When N at the Σ7 (111) twist grain boundary in fcc Cu (0.86 solute atoms per nm²) is calculated with RPBE (remark: the same calculation in r2SCAN missed its lab check), the most negative segregation energy among the sites, from the most stable site in bulk Cu (negative = attractive) is -0.54 eV.